Calculated properties

Task: estimate the DFT-r2SCAN result for triclinic AlIn5Ga6O18 (space group P1) (remark: doubtful).
Answer: harmonic mean of the directional hole effective masses 5.664 m0

Q: What does DFT-r2SCAN give for hexagonal CaHgO2 (space group P6_3/mmc)?
A: The harmonic mean of the directional hole effective masses is 1.223 m0.

Task: estimate the rVV10 result for an isolated sheet of tetragonal Sr2ZnO2I2 (space group I4/mmm) (1 layer).
Answer: harmonic mean of the directional hole effective masses 0.507 m0

Task: estimate the rVV10 result for monoclinic CuTeSeCl (space group P2_1/c) (remark: doubtful).
Answer: harmonic mean of the directional hole effective masses 2.304 m0

Q: What does DFT-HSE06 give for InAlGa3Sb5 (space group Cm)?
A: The harmonic mean of the directional hole effective masses is 0.112 m0 and the median of the optical transition energies is 3.729 eV.

Q: What does DFT (LDA) give for rhombohedral Sr3Nb2O8 (space group R-3m)?
A: The harmonic mean of the directional hole effective masses is 2.181 m0.

Q: What does DFT (LDA) give for trigonal RbK2Nb3O9 (space group P3m1)?
A: The harmonic mean of the directional hole effective masses is 1.674 m0.

Q: What does DFT-r2SCAN give for Zn2SnSe4 (space group P-42m)?
A: The harmonic mean of the directional hole effective masses is 0.330 m0 and the median of the optical transition energies is 5.159 eV.